Simulation summary

Within CHGNet 0.3.0 (machine-learned potential), MnRh (space group Pm-3m) (+0.8% biaxial strain in the (110) plane) is found to have an energy difference ΔE with respect to the unstrained lattice of 0.903 meV/atom and an average in-plane stress (tensile positive) of 1.150 GPa.